First-principles data

Task: estimate the r2SCAN result for the (010) surface of InNaK$_{2}$Sb$_{2}$ (space group Cmce).
Answer: E$_{surf}$ 0.15 J m-2

Task: estimate the r²SCAN+rVV10 result for the (0001) surface of MnGe$_{2}$Te$_{4}$ (space group R$\bar{3}$m).
Answer: work function Φ 4.83 eV

Q: What does r²SCAN+D4 give for Bi$_{2}$OSe$_{2}$ (space group C2/m)?
A: The formation energy is -0.72 eV/atom.

Q: What does r2SCAN give for CaGe$_{4}$O$_{9}$ (space group C2)?
A: The B$_{0}$ is 127 GPa.

Q: What does r2SCAN give for the (10$\bar{1}$2) surface of Ce$_{3}$P$_{2}$Te (space group P$\bar{3}$m1) (remark: on (10−12), N next to Ce, H to Ce and P)?
A: The energy barrier for NH$_{3}$ dissociation from the molecularly adsorbed state (r²SCAN) is 1.13 eV, the kinetic barrier to dissociative adsorption of NH$_{3}$ gas with the r2SCAN meta-GGA is 0.24 eV, the r2SCAN dissociative adsorption energy of NH$_{3}$ (adjacent fragments) is -0.02 eV and the energy of the NH$_{3}$ dissociation transition state with the r2SCAN functional is 0.239 eV.

Task: estimate the r2SCAN result for the neutral Ba vacancy in In$_{2}$Ag$_{3}$Ba$_{2}$ (space group Cmcm) (in the barium-rich limit).
Answer: formation enthalpy 2.14 eV

Q: What does r²SCAN0 give for PdMg$_{15}$Si$_{8}$O$_{32}$ (space group R$\bar{3}$m)?
A: The formation energy is -2.98 eV/atom.

Q: What does r2SCAN give for Pt$_{29}$Sb$_{3}$ (space group Pm$\bar{3}$m) (without spin polarization)?
A: The formation energy is -0.07 eV/atom.

Task: estimate the r2SCAN result for GaCo$_{4}$Fe$_{7}$ (space group C2/m).
Answer: formation energy -0.17 eV/atom

Task: estimate the r²SCAN+rVV10 result for InMg$_{2}$AgTe$_{4}$ (space group I$\bar{4}$2m).
Answer: density 4.83 g/cc, formation energy with respect to competing phases 9 meV atom⁻¹ and E$_{coh}$ 3.09 eV/atom

Q: What does band alignment (HSE06, as a correction to r²SCAN+U+rVV10) give for the (100) surface of orthorhombic perovskite FeTbO$_{3}$ (remark: about 0.5 eV less on a face of like energy)?
A: The lower of the HSE06 electron and hole injection barriers from CdTe is 0.93 eV.

Q: What does r2SCAN give for the (001) surface of In$_{2}$IrSr (space group Cmcm)?
A: The E$_{surf}$ is 0.93 J m-2.

Task: estimate the PBEsol against the same mixture relaxed again result for BiZrY (space group I4/mmm) (compare: mixture).
Answer: energy above the competing phase assemblage at the GGA-PBEsol level -8 meV atom⁻¹

Task: estimate the r2SCAN result for the (131) surface of Mn$_{6}$N (space group C2/m) (remark: on (131), next to Mn).
Answer: r2SCAN dissociative adsorption energy of H$_{2}$ (adjacent fragments) -1.08 eV

Q: What does r2SCAN give for the (111) surface of TiLa$_{2}$CaO$_{6}$ (space group P2$_{1}$/c)?
A: The E$_{vac}$ − E$_{VBM}$ is 5.73 eV.

Task: estimate the r2SCAN result for InPdSc$_{2}$ (space group P4/mmm).
Answer: density 6.39 g/cc, formation energy with respect to competing phases 25 meV atom⁻¹, E$_{coh}$ 4.36 eV/atom and total density of states (TDOS) at E$_{F}$ 0.60 per eV per atom

Q: What does r2SCAN give for MoNbO$_{4}$ (space group Cmmm)?
A: The net magnetic moment μ is 0.00 Bohr magnetons per atom.

Q: What does r2SCAN give for IrSbTe (space group P2$_{1}$3)?
A: The shear modulus is 89 GPa and the elastic modulus is 218 GPa.

Task: estimate the r2SCAN result for the (21$\bar{3}$0) surface of Mg$_{2}$Y Laves phase.
Answer: work function Φ 3.43 eV

Q: What does HSE06 with spin-orbit coupling give for NbAg$_{3}$Se$_{4}$ (space group P$\bar{4}$3m)?
A: The computed band-gap energy is 2.16 eV.

Q: What does r²SCAN, by a search for non-collinear orders give for Fe2MnAl (space group I4/mmm)?
A: The total magnetic moment allowing for noncollinear order is 0.00 μB per formula unit.

Q: What does G0W0@r²SCAN give for MgCa$_{3}$O$_{4}$ (space group Cmmm)?
A: The computed smallest direct gap from G0W0 with spin-orbit coupling is 6.76 eV and the computed E$_{g}$,dir − E$_{g}$ (G0W0+SOC) is 0.00 eV.

Q: What does r2SCAN give for V$_{2}$SiO$_{5}$ (space group I4$_{1}$/amd)?
A: The density is 3.90 g/cc, the formation energy with respect to competing phases is 6 meV atom⁻¹ and the E$_{coh}$ is 6.31 eV/atom.

Q: What does r²SCAN+rVV10 give for PtCd$_{8}$Hg$_{7}$Se$_{8}$S$_{8}$ (space group P1)?
A: The shear modulus is 14 GPa and the elastic modulus is 38 GPa.